First-principles data

* TaNbP2 (Cm): DFT-PBE formation energy -0.98 eV/atom
* GdRhB2 (Pnma): PBE+U formation energy -0.65 eV/atom